Calculated properties

CaSrF₄ (I4₁/amd, No. 141) by hybrid DFT (HSE06) => calculated direct band gap 9.17 eV, calculated band gap with SOC 9.17 eV
TaVI6 (P-31m) by r2SCAN+U+rVV10 => calculated direct band gap 0.18 eV, calculated band gap with SOC 0.08 eV
NaPbAuS2 (P2/c) by r2SCAN+rVV10 => calculated direct band gap 1.88 eV, calculated band gap with SOC 0.79 eV
FrGa3 (I-4m2) by DFT (r2SCAN) => calculated direct band gap 0.46 eV, calculated band gap with SOC 0.24 eV, calculated minimum direct band gap with spin-orbit coupling 0.45 eV
CrLiN₂ (Pna2₁, No. 33) by hybrid DFT (HSE06) => calculated direct band gap 0.39 eV
C₇H₇IO (Pca2₁, No. 29) by hybrid DFT (HSE06) => calculated direct band gap 4.39 eV, calculated band gap with SOC 4.34 eV, calculated minimum direct band gap with spin-orbit coupling 4.34 eV
PaIn₂PbBr₈ (P2/m, No. 10) by hybrid DFT (HSE06) => calculated direct band gap 2.88 eV
PdAg₂Cl₂F₂ (Cmce, No. 64) by hybrid DFT (HSE06) => calculated direct band gap 2.49 eV, calculated band gap with SOC 2.44 eV
AlSbO₄ (aluminium antimonate) (I4₁md, No. 109) by hybrid DFT (HSE06) => calculated direct band gap 3.46 eV, calculated band gap with SOC 3.46 eV, calculated minimum direct band gap with spin-orbit coupling 3.46 eV
CrCs₄S₄ (P4₂/nmc, No. 137) by hybrid DFT (HSE06) => calculated direct band gap 2.58 eV
HoSbO₄ (P2₁/c, No. 14) by hybrid DFT (HSE06) (remark: 4f levels left out) => calculated direct band gap 4.41 eV, calculated band gap with SOC 4.31 eV, calculated minimum direct band gap with spin-orbit coupling 4.41 eV
KBeScTe3 (Cmcm) by hybrid DFT (HSE06) => calculated direct band gap 1.71 eV, calculated band gap with SOC 1.35 eV, calculated minimum direct band gap with spin-orbit coupling 1.47 eV
PtLi₄GeO₆ (C2, No. 5) by hybrid DFT (HSE06) => calculated direct band gap 4.48 eV, calculated band gap with SOC 4.34 eV, calculated minimum direct band gap with spin-orbit coupling 4.45 eV
CaAl2O4 (P21) by hybrid DFT (HSE06) => calculated direct band gap 6.12 eV, calculated band gap with SOC 6.01 eV
FeSn₃P₆O₂₄ (R3, No. 146) by hybrid DFT (HSE06) => calculated direct band gap 1.10 eV, calculated band gap with SOC 1.02 eV
GdTbO2Se (P3m1) by hybrid DFT (HSE06) (remark: 4f levels left out) => calculated direct band gap 3.37 eV